DFT results

GGA-PBEsol run on hydrogen-terminated silicon (100)-(2×1) with one hydrogen atom at each end of every dimer, band of the rock of CH2 bonded to C and N (mixed with the rock of CH3 bonded to C; one mode per cell) at the reacting site after the step Si-H* + Hf(NEtMe)4 → Si-NEtMe* + HfH(NEtMe)3, cell area 1.2 nm² (remark: the product may have lower forms) finished: harmonic wavenumber = 761 cm-1
r2SCAN+rVV10 run on α-cristobalite SiO2(101) with a surface NH2 density of 4.9 nm⁻², loss peak (mostly the scissor of NH2 bonded to Si; the lower in wavenumber of 2 such) in the infrared difference spectrum (after less before, reacting groups only, field normal to the surface, 20 cm-1 line width) of the step N-H* + Hf(NEtMe)4 → N-Hf(NEtMe)3* + HNEtMe, cell area 1.6 nm² (remark: such values missed their lab check in r2SCAN+rVV10; one of several forms of this termination; the product may have lower forms) finished: harmonic wavenumber = 1562 cm-1
r²SCAN run on 4H-silicon carbide (P63mc, #186), C–C defect pair (C_Si–C_i), 4H polytype, charge +1, Cs symmetry, local vibrational mode: the 7th highest of 7, mostly of atoms other than the defect's C and C, in a phonon gap (remark: its lab check passed, but had no case like this) finished: harmonic wavenumber = 705 cm-1
GGA-PBEsol run on hydroxylated monoclinic HfO2(-111) with terminal and bridging OH densities of 2.3 and 2.3 nm⁻² respectively, band of the symmetric C-H stretch of CH3 bonded to Si (the lower in wavenumber of 2 such; one mode per cell) at the reacting site after the step O-H* + SiMe2(NMe2)2 → O-SiMe2(NMe2)* + HNMe2, cell area 1.3 nm² (remark: such values missed their lab check in r2SCAN+rVV10; the product may have lower forms) finished: harmonic wavenumber = 2892 cm-1
r2SCAN+rVV10 run on Ge(110) slab with H atoms on the remaining surface sites, band of the antisymmetric Si-H stretch of SiH3 bonded to Ge (one mode per cell) at the reacting site before the step SiH3* → SiH* + H2(g) (at two bonded surface atoms (Ge-SiH3 and Ge-H)), cell area 1.4 nm² finished: harmonic wavenumber = 2208 cm-1, anharmonic wavenumber (Morse estimate) = 2130 cm-1, harmonic wavenumber with D in place of H = 1595 cm-1
r²SCAN run on wurtzite gallium nitride, vacancy–H defect pair (V_Ga–H_i), charge -2, Cs symmetry, local vibrational mode: the highest of 4, mainly a stretch of N-H finished: harmonic wavenumber = 3238 cm-1, harmonic wavenumber (D in place of the defect's H) = 2367 cm-1, harmonic wavenumber (¹⁵N in place of ¹⁴N at an N 1.03 Å from the defect's H) = 3231 cm-1
ωB97X-D3(BJ) run on gaseous SeOF⁻, singlet, anion of: fluorooxoselenium finished: harmonic wavenumber (mode 1 of 3 in ascending order) = 259 cm-1, harmonic wavenumber (mode 2 of 3 in ascending order) = 499 cm-1, harmonic wavenumber (mode 3 of 3 in ascending order) = 880 cm-1
GGA-PBEsol run on hydroxylated α-Al2O3(0001), with 15.3 bridging OH per nm², band of the O-H stretch of hydrogen-bonded OH bonded to two Al (the higher in wavenumber of 2 such; one mode per cell) at the reacting site after the step O-H* + Hf(MeCp)2Me(OMe) → O-Hf(MeCp)2(OMe)* + CH4, 1.4 nm² cell (remark: such values missed their lab check in r2SCAN+rVV10; the product may have lower forms) finished: harmonic wavenumber = 3519 cm-1